Computed values

1. a-SiO2 (4.1 OH/nm²), reaction OH* + APTES → C9H22NO3Si* + H2O (APTES = (3-aminopropyl)triethoxysilane), simulation cell cross-section 1.45 nm²: HSE06-D3(BJ)//r²SCAN+rVV10 (remark: r2SCAN+rVV10 missed its lab check on barriers; a lower path may exist; one patch of a glass that a learned potential made; the slab has a lower form) activation barrier relative to the adsorbed state 1.75 eV, ETS relative to the separated reactants -0.06 eV
2. mono-H-terminated Si(111), one H per top-layer Si, etch step (*Si)SiH2F → *SiF + SiH2(g) (SiH2 leaving), 1.15 nm^2 surface supercell: ωB97M-V//r²SCAN+rVV10 with a CCSD(T) cluster correction (remark: r2SCAN+rVV10 missed its lab check on barriers; the products lie above the transition state; the saddle covers only part of the step) activation energy Ea 2.64 eV